Calculated properties

According to r2SCAN with semicore states, an In atom (bonded to 5 O at 2.07 to 2.22 Å) in amorphous ternary oxide containing indium and zinc in a mole ratio of 5 to 1 (defect-free, quenched sample 4) (remark: such values missed their lab check, which had only other elements; a learned potential made the glass; the sign means little, as η is near 1) has a nuclear quadrupole interaction constant C_Q(¹¹⁵In) of -209 MHz.
At the LAK on r2SCAN geometries level, an In atom (bonded to 6 O; 3.61 Å from the defect) at an O vacancy holding one H (charge -1; as H on metal; the missing O was bonded to 2 Ga and 1 Zn; nearest metals Ga at 1.4 Å, Zn at 1.9 Å, Ga at 2.3 Å, Ga at 3.0 Å and Zn at 3.4 Å) in InGaZnO₄ in the amorphous state (remark: such values missed their lab check, which had only other elements; a learned potential made the glass; it may ionize in a larger cell; metals trap two of the electrons, and in HSE06 such forms are almost never as stable as charge +1) shows a nuclear quadrupole interaction constant C_Q(¹¹⁵In) of 241 MHz.
According to r2SCAN, an In atom (bonded to 5 O; 2.71 Å from the defect) at interstitial H (charge -1; as a hydroxyl; nearest metals Zn at 2.5 Å, Zn at 2.6 Å, In at 2.7 Å, In at 2.8 Å and In at 2.9 Å) in amorphous In-Zn oxide (In:Zn = 2:1) (remark: such values missed their lab check, which had only other elements; a learned potential made the glass; metals trap two of the electrons, and in HSE06 such forms are almost never as stable as charge +1; includes a lasting rearrangement of the glass) has a nuclear quadrupole interaction constant C_Q(¹¹⁵In) of 177 MHz and a η (EFG) of 0.80.
At the r2SCAN with semicore states level, an In atom (bonded to 6 O at 2.08 to 2.32 Å) (the 2nd highest in coupling of 3 such) in a-InGaZnO (In:Ga:Zn = 3:1:1) (defect-free, quenched sample 5) (remark: such values missed their lab check, which had only other elements; a learned potential made the glass) shows a nuclear quadrupole interaction constant C_Q(¹¹⁵In) of -222 MHz.
At the r2SCAN level, an In atom (bonded to 6 O; 2.64 Å from the defect) at interstitial H (charge +1; as a hydroxyl; nearest metals Ga at 2.5 Å, In at 2.6 Å, In at 2.7 Å, In at 2.8 Å and In at 2.8 Å) in a-InGaZnO (In:Ga:Zn = 3:2:1) (remark: such values missed their lab check, which had only other elements; a learned potential made the glass) shows a nuclear quadrupole interaction constant C_Q(¹¹⁵In) of 236 MHz and a η (EFG) of 0.66.
According to LAK on r2SCAN geometries, an In atom (bonded to 5 O; to 6 O without the defect; 2.53 Å from the defect) at an O vacancy holding one H (charge -1; as H on metal; the missing O was bonded to 3 In and 1 Zn; nearest metals In at 2.0 Å, Zn at 2.4 Å, In at 2.4 Å, In at 2.5 Å and Zn at 2.9 Å) in amorphous In-Ga-Zn oxide (In:Ga:Zn = 2:1:3) (remark: such values missed their lab check, which had only other elements; a learned potential made the glass; metals trap two of the electrons, and in HSE06 such forms are almost never as stable as charge +1; includes a lasting rearrangement of the glass) has a nuclear quadrupole interaction constant C_Q(¹¹⁵In) of 170 MHz.
At the r2SCAN with semicore states level, an In atom (bonded to 6 O at 2.09 to 2.40 Å) in a-InGaZnO (In:Ga:Zn = 5:1:6) (defect-free, quenched sample 6) (remark: such values missed their lab check, which had only other elements; a learned potential made the glass) shows a nuclear quadrupole interaction constant C_Q(¹¹⁵In) of 166 MHz.
According to r2SCAN, an In atom (bonded to 5 O; 3.78 Å from the defect) at an O vacancy holding one H (charge -1; as H on metal; the missing O was bonded to 1 In and 3 Zn; nearest metals Zn at 1.7 Å, Zn at 1.9 Å, Zn at 2.0 Å, In at 2.4 Å and Zn at 3.6 Å) in a-InGaZnO (In:Ga:Zn = 1:1:4) (remark: such values missed their lab check, which had only other elements; a learned potential made the glass; it may ionize in a larger cell; metals trap two of the electrons, and in HSE06 such forms are almost never as stable as charge +1; includes a lasting rearrangement of the glass) has a nuclear quadrupole interaction constant C_Q(¹¹⁵In) of -152 MHz and a η (EFG) of 0.85.
At the LAK on r2SCAN geometries level, an In atom (bonded to 6 O; 3.96 Å from the defect) at interstitial H (charge +1; as a hydroxyl; nearest metals In at 2.6 Å, In at 2.6 Å, In at 2.6 Å, In at 2.7 Å and In at 2.8 Å) in In₂O₃ in the amorphous state (remark: such values missed their lab check, which had only other elements; a learned potential made the glass) shows a nuclear quadrupole interaction constant C_Q(¹¹⁵In) of 180 MHz.
At the r2SCAN level, an In atom (bonded to 6 O; 3.55 Å from the defect) at an O vacancy holding one H (charge -1; as H on metal; the missing O was bonded to 2 In, 1 Ga and 1 Zn; nearest metals Ga at 1.8 Å, In at 2.1 Å, In at 2.2 Å, Zn at 2.2 Å and In at 3.5 Å) in a-InGaZnO (In:Ga:Zn = 5:1:3) (remark: such values missed their lab check, which had only other elements; a learned potential made the glass; it may ionize in a larger cell; metals trap two of the electrons, and in HSE06 such forms are almost never as stable as charge +1) shows a nuclear quadrupole interaction constant C_Q(¹¹⁵In) of -103 MHz and a η (EFG) of 0.49.
At the r2SCAN level, an In atom (bonded to 6 O; 3.26 Å from the defect) at interstitial H (charge -1; as a hydroxyl; nearest metals Ga at 2.5 Å, Ga at 2.6 Å, In at 2.7 Å, In at 3.2 Å and Ga at 3.2 Å) in amorphous ternary oxide containing indium and gallium in a mole ratio of 1 to 2 (remark: such values missed their lab check, which had only other elements; a learned potential made the glass; metals trap two of the electrons, and in HSE06 such forms are almost never as stable as charge +1) shows a nuclear quadrupole interaction constant C_Q(¹¹⁵In) of -103 MHz and a η (EFG) of 0.66.
At the r2SCAN level, an In atom (bonded to 4 O; 2.99 Å from the defect) at interstitial H (charge -1; as H on metal; nearest metals Ga at 1.6 Å, Ga at 2.0 Å, Ga at 2.9 Å, In at 3.0 Å and Zn at 3.3 Å) in a-InGaZnO (In:Ga:Zn = 1:3:6) (remark: such values missed their lab check, which had only other elements; a learned potential made the glass; usually not the lowest form at this charge) shows a nuclear quadrupole interaction constant C_Q(¹¹⁵In) of -168 MHz and a η (EFG) of 0.27.
At the LAK on r2SCAN geometries level, an In atom (bonded to 6 O at 2.08 to 2.58 Å) in amorphous In-Ga-Zn oxide (In:Ga:Zn = 10:1:1) (defect-free, quenched sample 5) (remark: such values missed their lab check, which had only other elements; a learned potential made the glass) shows a nuclear quadrupole interaction constant C_Q(¹¹⁵In) of -327 MHz.
At the LAK on r2SCAN geometries level, an In atom (bonded to 6 O; 2.82 Å from the defect) at interstitial H (charge -1; as a hydroxyl; nearest metals Ga at 2.3 Å, Ga at 2.4 Å, In at 2.8 Å, In at 2.8 Å and Zn at 2.9 Å) in a-InGaZnO (In:Ga:Zn = 1:1:2) (remark: such values missed their lab check, which had only other elements; a learned potential made the glass; it may ionize in a larger cell; metals trap two of the electrons, and in HSE06 such forms are almost never as stable as charge +1; includes a lasting rearrangement of the glass) shows a nuclear quadrupole interaction constant C_Q(¹¹⁵In) of -83 MHz.
According to r2SCAN with semicore states, an In atom (bonded to 6 O at 2.12 to 2.26 Å) in amorphous ternary oxide containing indium and zinc in a mole ratio of 1 to 1 (defect-free, quenched sample 6) (remark: such values missed their lab check, which had only other elements; a learned potential made the glass) has a nuclear quadrupole interaction constant C_Q(¹¹⁵In) of -73 MHz.
At the r2SCAN level, an In atom (neighbours O at 2.08, 2.16, 2.20 and 2.29 Å; H at 1.79 Å; nearest metal In at 3.01 Å; 1.79 Å from the defect) at an O vacancy holding two H (charge 0; as two H on metals; the missing O was bonded to 4 In; nearest metals In at 2.1 Å, In at 2.2 Å, In at 2.5 Å, In at 2.5 Å and Ga at 3.6 Å) in amorphous In-Ga-Zn oxide (In:Ga:Zn = 3:1:2) (remark: such values missed their lab check, which had only other elements; a learned potential made the glass) shows a nuclear quadrupole interaction constant C_Q(¹¹⁵In) of -229 MHz and a η (EFG) of 0.68.
According to HSE06 on r2SCAN geometries, an In atom (with a share of the trapped electrons; neighbours O at 2.14, 2.15, 2.26 and 2.42 Å; nearest metal In at 2.84 Å; 2.02 Å from the defect) at an O vacancy holding one H (charge -1; as H on metal; the missing O was bonded to 3 In and 1 Zn; nearest metals In at 1.6 Å, In at 2.0 Å, Zn at 2.3 Å, In at 2.7 Å and In at 3.6 Å) in amorphous In-Zn oxide (In:Zn = 1:3) (remark: such values missed their lab check, which had only other elements; a learned potential made the glass; it may ionize in a larger cell; metals trap two of the electrons, and in HSE06 such forms are almost never as stable as charge +1; the sign means little, as η is near 1) has a nuclear quadrupole interaction constant C_Q(¹¹⁵In) of 233 MHz and a η (EFG) of 0.88.
At the LAK on r2SCAN geometries level, an In atom (bonded to 6 O at 2.10 to 2.22 Å) in amorphous In-Ga oxide (In:Ga = 3:1) (defect-free, quenched sample 8) (remark: such values missed their lab check, which had only other elements; a learned potential made the glass) shows a nuclear quadrupole interaction constant C_Q(¹¹⁵In) of 132 MHz.
At the LAK on r2SCAN geometries level, an In atom (bonded to 6 O; to 5 O without the defect; 2.74 Å from the defect) at interstitial H (charge +1; as a hydroxyl; nearest metals In at 2.5 Å, Ga at 2.7 Å, In at 2.7 Å, In at 2.8 Å and Ga at 2.9 Å) in amorphous ternary oxide containing indium and gallium in a mole ratio of 1 to 1 (remark: such values missed their lab check, which had only other elements; a learned potential made the glass) shows a nuclear quadrupole interaction constant C_Q(¹¹⁵In) of -372 MHz.
According to LAK on r2SCAN geometries, an In atom (bonded to 5 O; to 6 O without the defect; 2.52 Å from the defect) at an O vacancy (charge +2; the missing O was bonded to 2 In and 1 Ga; nearest metals Ga at 2.0 Å, In at 2.0 Å, In at 2.5 Å, In at 3.4 Å and In at 3.4 Å) in amorphous In-Ga oxide (In:Ga = 2:1) (remark: such values missed their lab check, which had only other elements; a learned potential made the glass) has a nuclear quadrupole interaction constant C_Q(¹¹⁵In) of 281 MHz.
According to r2SCAN, an In atom (bonded to 5 O; to 6 O without the defect; 2.52 Å from the defect) at an O vacancy holding one H (charge -1; as H on metal; the missing O was bonded to 1 In and 3 Ga; nearest metals Ga at 1.8 Å, Ga at 2.0 Å, In at 2.5 Å, Ga at 2.5 Å and Ga at 3.1 Å) in a-InGaZnO (In:Ga:Zn = 1:4:1) (remark: such values missed their lab check, which had only other elements; a learned potential made the glass; metals trap two of the electrons, and in HSE06 such forms are almost never as stable as charge +1) has a nuclear quadrupole interaction constant C_Q(¹¹⁵In) of 197 MHz and a η (EFG) of 0.55.
According to LAK on r2SCAN geometries, an In atom (bonded to 4 O; 3.83 Å from the defect) at an O vacancy holding one H (charge +1; as H on metal; the missing O was bonded to 1 In and 2 Ga; nearest metals Ga at 1.6 Å, Ga at 2.8 Å, In at 2.8 Å, In at 2.9 Å and Zn at 3.2 Å) in a-InGaZnO (In:Ga:Zn = 1:2:1) (remark: such values missed their lab check, which had only other elements; a learned potential made the glass) has a nuclear quadrupole interaction constant C_Q(¹¹⁵In) of 198 MHz.
According to HSE06 on r2SCAN geometries, an In atom (bonded to 5 O; to 6 O without the defect; 2.62 Å from the defect) at an O vacancy (charge 0; the missing O was bonded to 1 In and 2 Ga; nearest metals Ga at 1.1 Å, Ga at 1.7 Å, In at 2.6 Å, In at 3.0 Å and Zn at 3.3 Å) in a-InGaZnO (In:Ga:Zn = 2:1:1) (remark: such values missed their lab check, which had only other elements; a learned potential made the glass) has a nuclear quadrupole interaction constant C_Q(¹¹⁵In) of -295 MHz.
At the LAK on r2SCAN geometries level, an In atom (bonded to 4 O and 1 H; to 4 O without the defect; 2.07 Å from the defect) at interstitial H (charge -1; as H on metal; nearest metals Zn at 1.6 Å, In at 2.1 Å, In at 2.6 Å, In at 3.0 Å and In at 3.4 Å) in a-InGaZnO (In:Ga:Zn = 2:1:2) (remark: such values missed their lab check, which had only other elements; a learned potential made the glass; usually not the lowest form at this charge; the sign means little, as η is near 1) shows a nuclear quadrupole interaction constant C_Q(¹¹⁵In) of 175 MHz.